DFT results

With MACE-MPA-0 (machine-learned potential), we obtain for orthorhombic In$_2$Pt$_8$Ni$_3$Fe$_3$ (Fmm2, No. 42) a bulk modulus of 189 GPa.

Calculations on the (110) surface of Zr3Mn2Zn (P4/mmm) (9.0 Å film) with DFT (PBEsol) yield a net magnetic moment of 0.38 μB per atom.

With SG4, we obtain for a neutral Au vacancy (V$_{\mathrm{Au}}$) (site 3 of 4) in tetragonal In$_2$AgAu$_9$ (P4/mmm, No. 123) (24-atom cell, from the pure elements) (remark: doubtful: it includes the strain energy of another functional's geometry) a formation energy of 0.69 eV.

Calculations on PtCu (Pmc21) with HSE12 yield a density of states within about 0.4 eV of the Fermi level of 0.391 states/eV per atom.